Simulation summary

HISS predicts that F on O's site next to interstitial H in monoclinic HfO2 (P21/c) (on the O site with 3 Hf neighbours at a mean 2.08 Å, net spin 0 μB at charge +2 and 1 μB at charge +1) (remark: one charge is never the lowest (negative U); the pair isn't bound at some charges; from an extrapolated curve; such values missed their lab check) has an E_rel (q = +1, from the q = +2 geometry) of 1.05 eV and a Huang–Rhys factor in charge state +1, starting from the geometry of charge state +2 of 28. DD-r2SCAN gives an oxygen vacancy (V(O)) in InGaZnO₄ (P2/m) (ordered cation arrangement, at the O site with 3 In and 1 Zn nearest neighbours, mean distance 2.12 Å, net magnetization 0 μB in charge state +2 and 1 μB in charge state +1, metastable structure in charge state +2) (remark: one charge is never the lowest (negative U); such values missed their lab check) an E_rel (q = +2, from the q = +1 geometry) of 1.06 eV, a Huang–Rhys factor in charge state +2, starting from the geometry of charge state +1 of 46, a ħΩ (charge +2, +2/+1 configuration coordinate) of 19 meV, a ħΩ (charge +1, +2/+1 configuration coordinate) of 19 meV and a 0 K emission peak width (FWHM) for capture of a VBM hole by the +1 charge state of 0.43 eV. r2SCAN predicts that a gallium vacancy (V(Ga)) in monoclinic Ga₂O₃ (Ga site surrounded by 4 O atoms averaging 1.84 Å away, m_tot(q = +1) = 2 μB, m_tot(q = 0) = 1 μB) (remark: the same atoms are lower as another defect; one charge is never the lowest (negative U); the spin is unsure; from an extrapolated curve; such values missed their lab check) has an E_rel (q = +1, from the q = 0 geometry) of 1.01 eV and a Huang–Rhys factor in charge state +1, starting from the geometry of charge state 0 of 28. DD-r2SCAN gives carbon in an interstitial position (Cᵢ) in α-Al₂O₃ (R-3c) (total magnetic moment 1 μB for q = -1 and 0 μB for q = -2) (remark: such values missed their lab check) an E_rel (q = -1, from the q = -2 geometry) of 1.78 eV, a Huang–Rhys factor in charge state -1, starting from the geometry of charge state -2 of 42, a ħΩ (charge -1, -1/-2 configuration coordinate) of 36 meV, an E_rel (q = -2, from the q = -1 geometry) of 2.26 eV, a Huang–Rhys factor in charge state -2, starting from the geometry of charge state -1 of 36 and a ħΩ (charge -2, -1/-2 configuration coordinate) of 58 meV. HSE06 predicts that Ir on Si's site in beta-Si3N4 (P63/m) (net spin 1 μB at charge 0 and 2 μB at charge -1) (remark: the spin is unsure; such values missed their lab check) has an E_rel (q = 0, from the q = -1 geometry) of 0.74 eV, a Huang–Rhys factor in charge state 0, starting from the geometry of charge state -1 of 13, a ħΩ (charge 0, 0/-1 configuration coordinate) of 48 meV, an E_rel (q = -1, from the q = 0 geometry) of 0.74 eV, a Huang–Rhys factor in charge state -1, starting from the geometry of charge state 0 of 13 and a ħΩ (charge -1, 0/-1 configuration coordinate) of 47 meV. r2SCAN gives a substitutional iridium impurity (Ir(Ge)) in Ge (total magnetic moment 1 μB for q = 0 and 0 μB for q = -1) (remark: the spin is unsure; one charge would lose its carrier to a band; such values missed their lab check) an E_rel (q = 0, from the q = -1 geometry) of 0.20 eV. DD-r2SCAN predicts that Se on C's site in 4H-SiC (P63mc) (on the hexagonal site of C, net spin 1 μB at charge +1 and 0 μB at charge 0) (remark: such values missed their lab check) has an E_rel (q = +1, from the q = 0 geometry) of 0.59 eV, a Huang–Rhys factor in charge state +1, starting from the geometry of charge state 0 of 9.9, a ħΩ (charge +1, +1/0 configuration coordinate) of 55 meV, an E_rel (q = 0, from the q = +1 geometry) of 0.39 eV, a Huang–Rhys factor in charge state 0, starting from the geometry of charge state +1 of 6.3 and a ħΩ (charge 0, +1/0 configuration coordinate) of 54 meV. DD-r2SCAN gives Sn on Si's site next to interstitial H in diamond cubic Si (Fd-3m) (net spin 0 μB at charge +1 and 1 μB at charge 0, in a metastable form at charge +1) (remark: one charge is never the lowest (negative U); such values missed their lab check) an E_rel (q = +1, from the q = 0 geometry) of 0.08 eV, a Huang–Rhys factor in charge state +1, starting from the geometry of charge state 0 of 5.4, a ħΩ (charge +1, +1/0 configuration coordinate) of 15 meV, an E_rel (q = 0, from the q = +1 geometry) of 0.10 eV, a Huang–Rhys factor in charge state 0, starting from the geometry of charge state +1 of 5.9 and a ħΩ (charge 0, +1/0 configuration coordinate) of 17 meV.